Simulation summary

We ran MACE-MPA-0 (machine-learned potential) on a neutral Al vacancy (next to 4 As) in Al3PAs2 (space group I-4m2) (30-atom cell, from the pure elements) and found that its formation energy E_f is 3.51 eV.
We ran GGA-PBE on neutral interstitial As (As_i) in zinc-blende aluminium arsenide (54-site supercell, μ_As at the As-rich limit) (remark: doubtful) and found that its formation energy E_f is 3.30 eV.
When neutral H in an interstitial position (H_i) in θ-aluminum(III) oxide (60-site supercell, μ_O at the O-rich limit) is calculated with r²SCAN, the formation energy E_f is 3.44 eV.
When a neutral Ti vacancy (V_Ti) in trigonal AlNbTiC (space group P-3m1, no. 164) (32 atoms per supercell, pure elements as reference) is calculated with GGA-PBEsol, the formation energy E_f is 6.04 eV.